Simulation summary

With HSE06 ΔSCF on r2SCAN+rVV10 geometries, we obtain for a surface Zn atom (bonded to 3 O, and to O of the adsorbate; 1.2 Å below the adsorbate-free surface's top heavy atom) beside the adsorbed product of the step O-Sn(OMe)3* + H2O → O-Sn(OH)(OMe)2* + MeOH (earlier: Sn(OMe)4 monomer binds at O-H and loses OMe as MeOH) on hydroxylated w-ZnO(0001) with a bridging OH coverage of 5.6 nm⁻² (adsorbate coverage of 0.92 per nm²) (remark: its lab check passed, but had no case like this; the slab has an unscreened polarization field; the slab's own field lowers the top's lines by roughly 0.2 eV against the substrate's; its calibration, in a metal, may not carry over; the product may have lower forms) a Zn 2p3/2 binding energy (referenced to the vacuum level of the adsorbate-free surface, calibrated to one measured line) of 1024.44 eV. Calculations on a surface Zn atom (bonded to 3 S, and to N of the adsorbate; 0.2 Å below the adsorbate-free surface's top heavy atom) beside intact adsorbed pyridine on bare zinc-blende ZnS(110) (adsorbate coverage of 0.82 per nm²) with PBEsol ΔSCF on r2SCAN+rVV10 geometries (remark: its lab check passed, but had no case like this; its calibration, in a metal, may not carry over) yield a Zn 2p3/2 binding energy (referenced to the vacuum level of the adsorbate-free surface, calibrated to one measured line) of 1026.97 eV. Calculations on a Zn atom (in C2H5Zn; bonded to C, and to 2 N of the surface) of reacted ZnEt2 (split into C2H5Zn (on N) and C2H5 (on Si)) on bare (10-10) face of beta-Si3N4 (adsorbate coverage of 0.76 per nm²) with PBEsol ΔSCF on r2SCAN+rVV10 geometries (remark: its lab check passed, but had no case like this; its calibration, in a metal, may not carry over; other products may be lower) yield a Zn 2p3/2 binding energy (referenced to the vacuum level of the adsorbate-free surface, calibrated to one measured line) of 1027.11 eV. Calculations on a Zn atom (bonded to 2 C, and to O and Al of the surface) of intact adsorbed ZnEt2 on bare amorphous Al2O3 (coverage 0.90 per nm²) with PBEsol ΔSCF on r2SCAN+rVV10 geometries (remark: its lab check passed, but had no case like this; one small patch, and a learned potential made the glass; its calibration, in a metal, may not carry over; at best metastable, as a reacted form is lower; a bond of the surface opens) yield a Zn 2p3/2 binding energy (referenced to the vacuum level of the adsorbate-free surface, calibrated to one measured line) of 1027.38 eV.